Calculated properties

Formula, Symmetry, System, Method, Remark, Result
BeZnSn2As4, I-42m, holes, r²SCAN + spin-orbit coupling, "The undoped crystal's own electrons and holes change the coefficient by 10 μV/K or more up to 10¹⁸ per cm³ at 600 K and up to 10¹⁹ at 900 K, and the second set's often at heavier doping and lower temperature too. Those values, of which some even have their sign reversed, hang on the gap, and on giving electrons and holes the same relaxation time. r2SCAN usually makes a gap too narrow. HSE06 gives these bands a gap of 0.73 eV", thermopower at 600 K for a doping level of 1e+18 cm⁻³ 307 μV/K; thermopower at 600 K for a doping level of 1e+19 cm⁻³ 317 μV/K; thermopower at 600 K for a doping level of 1e+20 cm⁻³ 171 μV/K; thermopower at 600 K for a doping level of 1e+21 cm⁻³ 75 μV/K
monoclinic InGeO3, C2/c, n-type carriers, HSE06 + spin-orbit coupling, -, thermopower at 600 K for a doping level of 1e+18 cm⁻³ -714 μV/K; thermopower at 600 K for a doping level of 1e+19 cm⁻³ -516 μV/K; thermopower at 600 K for a doping level of 1e+20 cm⁻³ -319 μV/K; thermopower at 600 K for a doping level of 1e+21 cm⁻³ -134 μV/K
M-fergusonite SmNbO4, -, holes in the valence band, r²SCAN + spin-orbit coupling, -, thermopower at 600 K for a doping level of 1e+18 cm⁻³ 752 μV/K; thermopower at 600 K for a doping level of 1e+19 cm⁻³ 554 μV/K; thermopower at 600 K for a doping level of 1e+20 cm⁻³ 358 μV/K; thermopower at 600 K for a doping level of 1e+21 cm⁻³ 178 μV/K
α-Sn, -, n-type carriers, r²SCAN + spin-orbit coupling, "The undoped crystal's own electrons and holes change the coefficient by 10 μV/K or more up to 10¹⁹ per cm³ at 300 K, up to 10²⁰ at 600 K and up to 10²⁰ at 900 K, and the second set's often at heavier doping and lower temperature too. Those values hang on the overlap, and on giving electrons and holes the same relaxation time. r2SCAN can close a real gap. HSE06 gives these bands no gap", thermopower at 600 K for a doping level of 1e+18 cm⁻³ -88 μV/K; thermopower at 600 K for a doping level of 1e+19 cm⁻³ -94 μV/K; thermopower at 600 K for a doping level of 1e+20 cm⁻³ -104 μV/K; thermopower at 600 K for a doping level of 1e+21 cm⁻³ -40 μV/K
CaIn2O4, Pnma, holes, HSE06 + spin-orbit coupling, -, thermopower at 600 K for a doping level of 1e+18 cm⁻³ 833 μV/K; thermopower at 600 K for a doping level of 1e+19 cm⁻³ 634 μV/K; thermopower at 600 K for a doping level of 1e+20 cm⁻³ 436 μV/K; thermopower at 600 K for a doping level of 1e+21 cm⁻³ 239 μV/K
orthorhombic Li4Ca(BO3)2, Pnnm, n-type carriers, HSE06 + spin-orbit coupling, -, thermopower at 600 K for a doping level of 1e+18 cm⁻³ -528 μV/K; thermopower at 600 K for a doping level of 1e+19 cm⁻³ -332 μV/K; thermopower at 600 K for a doping level of 1e+20 cm⁻³ -151 μV/K; thermopower at 600 K for a doping level of 1e+21 cm⁻³ -38 μV/K
orthorhombic ZnTa2O6, Imm2, n-type carriers, r²SCAN + spin-orbit coupling, -, thermopower at 600 K for a doping level of 1e+18 cm⁻³ -696 μV/K; thermopower at 600 K for a doping level of 1e+19 cm⁻³ -498 μV/K; thermopower at 600 K for a doping level of 1e+20 cm⁻³ -304 μV/K; thermopower at 600 K for a doping level of 1e+21 cm⁻³ -121 μV/K
triclinic Ag5AsSe4, P1, holes in the valence band, HSE06 + spin-orbit coupling, -, thermopower at 600 K for a doping level of 1e+18 cm⁻³ 623 μV/K; thermopower at 600 K for a doping level of 1e+19 cm⁻³ 425 μV/K; thermopower at 600 K for a doping level of 1e+20 cm⁻³ 234 μV/K; thermopower at 600 K for a doping level of 1e+21 cm⁻³ 79 μV/K
Ag2Al2Te3Se, C2, holes, r²SCAN + spin-orbit coupling, -, thermopower at 600 K for a doping level of 1e+18 cm⁻³ 578 μV/K; thermopower at 600 K for a doping level of 1e+19 cm⁻³ 384 μV/K; thermopower at 600 K for a doping level of 1e+20 cm⁻³ 216 μV/K; thermopower at 600 K for a doping level of 1e+21 cm⁻³ 101 μV/K
Ga7Te10, R32, holes, hybrid DFT (HSE06), -, thermopower at 600 K for a doping level of 1e+18 cm⁻³ 659 μV/K; thermopower at 600 K for a doping level of 1e+19 cm⁻³ 460 μV/K; thermopower at 600 K for a doping level of 1e+20 cm⁻³ 260 μV/K; thermopower at 600 K for a doping level of 1e+21 cm⁻³ 46 μV/K
pyrochlore La2Hf2O7, -, holes in the valence band, HSE06 + spin-orbit coupling, -, thermopower at 600 K for a doping level of 1e+18 cm⁻³ 713 μV/K; thermopower at 600 K for a doping level of 1e+19 cm⁻³ 515 μV/K; thermopower at 600 K for a doping level of 1e+20 cm⁻³ 322 μV/K; thermopower at 600 K for a doping level of 1e+21 cm⁻³ 159 μV/K
monoclinic LaCuSe2, P2_1/c, n-type carriers, HSE06 + spin-orbit coupling, -, thermopower at 600 K for a doping level of 1e+18 cm⁻³ -498 μV/K; thermopower at 600 K for a doping level of 1e+19 cm⁻³ -305 μV/K; thermopower at 600 K for a doping level of 1e+20 cm⁻³ -145 μV/K; thermopower at 600 K for a doping level of 1e+21 cm⁻³ -72 μV/K
DyPdSb, P63mc, holes, hybrid DFT (HSE06), -, thermopower at 600 K for a doping level of 1e+18 cm⁻³ -5 μV/K; thermopower at 600 K for a doping level of 1e+19 cm⁻³ -2 μV/K; thermopower at 600 K for a doping level of 1e+20 cm⁻³ 21 μV/K
tetragonal Ca2ZnSi2O7, P-42_1m, holes in the valence band, r²SCAN + spin-orbit coupling, -, thermopower at 600 K for a doping level of 1e+18 cm⁻³ 746 μV/K; thermopower at 600 K for a doping level of 1e+19 cm⁻³ 548 μV/K; thermopower at 600 K for a doping level of 1e+20 cm⁻³ 351 μV/K; thermopower at 600 K for a doping level of 1e+21 cm⁻³ 161 μV/K
Rb3Er(PO4)2, P-3m1, electrons, r²SCAN + spin-orbit coupling, -, thermopower at 600 K for a doping level of 1e+18 cm⁻³ -483 μV/K; thermopower at 600 K for a doping level of 1e+19 cm⁻³ -288 μV/K; thermopower at 600 K for a doping level of 1e+20 cm⁻³ -117 μV/K
rhombohedral TlErS2, R-3m, holes in the valence band, r²SCAN + spin-orbit coupling, -, thermopower at 600 K for a doping level of 1e+18 cm⁻³ 470 μV/K; thermopower at 600 K for a doping level of 1e+19 cm⁻³ 276 μV/K; thermopower at 600 K for a doping level of 1e+20 cm⁻³ 111 μV/K